Computed values

DFT (r2SCAN) run on near-interfacial C_i defect in the SiO2-on-4H-SiC(1-100) structure, in a-SiO2, 1.1 Å from interface 1, nearest neighbours 1 C + 1 O (q = +2) and 1 O (q = -2) (remark: one site in one model; includes a wider rearrangement of the stack; its rebonding leaves an atom further out short of a bond; the same calculation in HSE06 missed its lab check) finished: +1/0 CTL referenced to the 4H-SiC VBM = 1.15 eV, 0/-1 CTL referenced to the 4H-SiC VBM = 2.33 eV